Simulation summary

Within MACE-MPA-0 (machine-learned potential), MoCoAs2 [P6_3/mmc, No. 194] is found to have a bulk elastic modulus of 180 GPa. Sc2BeSiN4 [I-42m, No. 121] (keeping the BeAl2SiN4 lattice) was studied in PET-OMat-S (machine-learned potential), where its elastic constant C11 equals 318.3 GPa, its elastic constant C12 equals 264.0 GPa, its elastic constant C13 equals 313.3 GPa, its elastic constant C33 equals 285.5 GPa and its elastic constant C44 equals -76.04 GPa. Within r2SCAN meta-GGA, HfMn4Zn [F-43m] is found to have a density of states within about 0.2 eV of the Fermi energy of 1.061 states/eV per atom. HfZrC2 [P4/mmm] was studied in DFT (PBEsol), where its density of states within about 0.2 eV of the Fermi energy equals 0.141 states/eV per atom. TaWSi3C5 [P3m1] was studied in PET-OMat-S (machine-learned potential), where its V/N equals 11.7 Å³ per atom. Within r2SCAN meta-GGA, Al5GaInN7 [R3m, No. 160] is found to have a S-wave velocity of the polycrystalline material of 4.983 km s⁻¹ and an elastic Debye temperature θ_D of 736.3 K. HfSeTe [P3m1] was studied in HSE06 hybrid DFT, where its computed bandgap energy equals 0.29 eV. Within r2SCAN meta-GGA, PtFe7 [Pmmm, No. 47] is found to have a net magnetic moment μ of 2.49 μ_B/atom. Within r2SCAN meta-GGA, InRh2Nb2Sb [I-42d, No. 122] is found to have a bulk elastic modulus of 167 GPa. Be3MgGe4P8 [C2, No. 5] ((001) biaxial strain, ε = -1.5%) was studied in HSE06 hybrid DFT (remark: doubtful), where its effective mass of electrons equals 0.33 m₀. Na2MnSiSe4 [P-4] (+1% biaxial strain in the (100) plane) was studied in optB88-vdW, where its net magnetic moment μ equals 0.00 μ_B/atom. CrB-type MnB ((010) biaxial strain, ε = +1.6%) was studied in PBEsol+DMFT, where its maximum PM-phase persistent d-shell moment equals 1.189 μ_B, its maximum short-time (τ = 0) d-shell moment equals 2.200 μ_B and its effective mass enhancement equals 2.991. Within PBEsol+D3, C7H3F2P [P2_1/m, No. 11] is found to have a computed minimum direct band gap of 2.781 eV. Within HSE06 hybrid DFT, Pd2NpGe2 [I4/mmm, No. 139] is found to have a density of states within about 0.2 eV of the Fermi energy of 0.424 states/eV per atom, a degree of spin polarisation around E_F of -9.93 % and a largest on-site spin moment of 3.914 μ_B. Within DFT-LDA, AsN2F5 [Immm, No. 71] is found to have an effective mass of electrons of 1.76 m₀. ZnAu5Ag4 [P2/m, No. 10] (uniaxially strained by +1% along [100], zero transverse strain) was studied in HSE03+SOC, where its computed bandgap energy equals 0.00 eV.